[r2SCAN shifted to the HSE06 gap+SOC] BiBaS3 (P2_12_12_1): refractive index in the long-wavelength limit = 2.82, high-frequency dielectric constant = 7.96, index of refraction n for 589 nm light = 3.44, Δn (long-wavelength limit) = 0.235, birefringence value (Δn) at λ = 589 nm = 0.661, photon energy at which the direct absorption coefficient reaches 1 μm⁻¹ = 1.64 eV
[r2SCAN shifted to the HSE06 gap] Sr2Ta2O7 (strontium pyrotantalate) (C2/m): refractive index in the long-wavelength limit = 1.77, high-frequency dielectric constant = 3.12, index of refraction n for 589 nm light = 1.79, Δn (long-wavelength limit) = 0.043, birefringence value (Δn) at λ = 589 nm = 0.044, Abbe's number = 43
[r2SCAN shifted to the HSE06 gap] HgMg2K3F9 (P-3m1): refractive index in the long-wavelength limit = 1.46, high-frequency dielectric constant = 2.14, index of refraction n for 589 nm light = 1.47, Δn (long-wavelength limit) = 0.006, birefringence value (Δn) at λ = 589 nm = 0.006, Abbe's number = 78
[r2SCAN shifted to the HSE06 gap] Sn2Cd2KCs3 (Pm): refractive index in the long-wavelength limit = 3.20, high-frequency dielectric constant = 10.2, index of refraction n for 589 nm light = 3.64, Δn (long-wavelength limit) = 0.691, birefringence value (Δn) at λ = 589 nm = 1.194, photon energy at which the direct absorption coefficient reaches 1 μm⁻¹ = 0.73 eV
[r2SCAN+rVV10 shifted to the HSE06 gap] Cd3NaRbS4 (Cm): refractive index in the long-wavelength limit = 2.15, high-frequency dielectric constant = 4.60, index of refraction n for 589 nm light = 2.28, Δn (long-wavelength limit) = 0.100, birefringence value (Δn) at λ = 589 nm = 0.129, photon energy at which the direct absorption coefficient reaches 1 μm⁻¹ = 2.57 eV
[r2SCAN+rVV10 shifted to the HSE06 gap] CdSe (cadmium selenide) (P4_2/mnm): refractive index in the long-wavelength limit = 2.42, high-frequency dielectric constant = 5.84, index of refraction n for 589 nm light = 2.65, Δn (long-wavelength limit) = 0.043, birefringence value (Δn) at λ = 589 nm = 0.069, photon energy at which the direct absorption coefficient reaches 1 μm⁻¹ = 1.71 eV [observed: CdSe (P63mc): refractive index = 2.5 (300 K), electronic permittivity = 6, size of the birefringence = 0.0195 (single crystal, at 2600 nm)]
[r2SCAN shifted to the HSE06 gap] AlSiAs3 (Pnma): refractive index in the long-wavelength limit = 3.69, high-frequency dielectric constant = 13.6, index of refraction n for 589 nm light = 4.39, Δn (long-wavelength limit) = 0.074, birefringence value (Δn) at λ = 589 nm = 0.090, photon energy at which the direct absorption coefficient reaches 1 μm⁻¹ = 1.60 eV
[r2SCAN+rVV10 shifted to the HSE06 gap] 2H-tantalum disulfide: refractive index in the long-wavelength limit = 5.23, high-frequency dielectric constant = 27.4, index of refraction n for 589 nm light = 2.68, Δn (long-wavelength limit) = 2.925, birefringence value (Δn) at λ = 589 nm = 0.874, photon energy at which the direct absorption coefficient reaches 1 μm⁻¹ = 0.47 eV
[r2SCAN shifted to the HSE06 gap] Ti2PdBa4O10 (Cmce): refractive index in the long-wavelength limit = 2.14, high-frequency dielectric constant = 4.57, index of refraction n for 589 nm light = 2.21, Δn (long-wavelength limit) = 0.093, birefringence value (Δn) at λ = 589 nm = 0.107, Abbe's number = 21
[r2SCAN shifted to the HSE06 gap] CaY2PtO6 (P21/c): refractive index in the long-wavelength limit = 2.10, high-frequency dielectric constant = 4.40, index of refraction n for 589 nm light = 2.15, Δn (long-wavelength limit) = 0.051, birefringence value (Δn) at λ = 589 nm = 0.053, Abbe's number = 31
[r2SCAN+rVV10 shifted to the HSE06 gap] C16H15NO4S (P-1): refractive index in the long-wavelength limit = 1.79, high-frequency dielectric constant = 3.21, index of refraction n for 589 nm light = 1.84, Δn (long-wavelength limit) = 0.284, birefringence value (Δn) at λ = 589 nm = 0.322, Abbe's number = 21
[r2SCAN+rVV10 shifted to the HSE06 gap] Ba5Sb2AsO (Cmc2_1): refractive index in the long-wavelength limit = 3.20, high-frequency dielectric constant = 10.2, index of refraction n for 589 nm light = 3.16, Δn (long-wavelength limit) = 0.811, birefringence value (Δn) at λ = 589 nm = 0.531, photon energy at which the direct absorption coefficient reaches 1 μm⁻¹ = 0.69 eV
[r2SCAN+rVV10 shifted to the HSE06 gap] C15H23AlSi (P-1): refractive index in the long-wavelength limit = 1.74, high-frequency dielectric constant = 3.04, index of refraction n for 589 nm light = 1.80, Δn (long-wavelength limit) = 0.229, birefringence value (Δn) at λ = 589 nm = 0.277, Abbe's number = 17
[r2SCAN shifted to the HSE06 gap] V2ScCs3O8 (P-3m1): refractive index in the long-wavelength limit = 1.90, high-frequency dielectric constant = 3.60, index of refraction n for 589 nm light = 1.94, Δn (long-wavelength limit) = 0.000, birefringence value (Δn) at λ = 589 nm = 0.002, Abbe's number = 28
[r2SCAN+U shifted to the HSE06 gap] GaInFeO4 (Imma): refractive index in the long-wavelength limit = 2.01, high-frequency dielectric constant = 4.05, index of refraction n for 589 nm light = 2.07, Δn (long-wavelength limit) = 0.020, birefringence value (Δn) at λ = 589 nm = 0.020, photon energy at which the direct absorption coefficient reaches 1 μm⁻¹ = 3.06 eV
[r2SCAN shifted to the HSE06 gap] Pb3LiNa3O8 (R-3m): refractive index in the long-wavelength limit = 2.02, high-frequency dielectric constant = 4.10, index of refraction n for 589 nm light = 2.13, Δn (long-wavelength limit) = 0.137, birefringence value (Δn) at λ = 589 nm = 0.150, photon energy at which the direct absorption coefficient reaches 1 μm⁻¹ = 2.64 eV